{"formula": "LuAgTe2", "sg": "P3m1", "xc": "DFT-r2SCAN", "density [g cm⁻³]": 7.19, "energy above the lowest-energy combination of other phases [meV/atom]": 26, "atomization energy per atom [eV per atom]": 3.91, "observed": "density = 8.06 g/cm³ (trigonal, CuScS2 type, X-ray)"}
{"formula": "KNaGdTaO5", "sg": "P4/nmm, #129", "xc": "DFT-r2SCAN", "remark": "the magnetic order is undecided", "net magnetic moment μ [μB per atom]": 0.78}
{"formula": "HfNF", "sg": "Pmmn, #59", "xc": "r2SCAN+D4", "cell volume per atom [Å^3/atom]": 13.1}
{"formula": "BaZnGeO4 (barium zinc germanate)", "sg": "P63, #173", "xc": "r2SCAN+rVV10", "calculated electronic band gap [eV]": 3.62}